formula, space group, system, functional, remark, enthalpy of formation [eV/atom], measured
2H-SiC, P63mc, started as wurtzite, PBE, doubtful: it includes the strain energy of another functional's geometry, -0.2, SiC (phase not stated): formation enthalpy = -65.3 kJ/mol (298 K)
InCu7O4, "C2/m, monoclinic", -, PBE+D3(BJ), doubtful: it includes the strain energy of another functional's geometry, -0.3, -
Mo2RuN3, "P-6m2, hexagonal", -, PBE, doubtful: it includes the strain energy of another functional's geometry, 0.0, -
TaWS3Te, "P3m1, trigonal", -, rev-vdW-DF2, -, -0.8, -